When ZrTiPSe2 [P2/m, monoclinic] is calculated with GGA-PBEsol (remark: doubtful: it includes the strain energy of another functional's geometry), the energy of mixing ΔE_mix (reference states: Ti2PSe2 and Zr2PSe2, both in space group R-3m) is 27.95 meV/atom.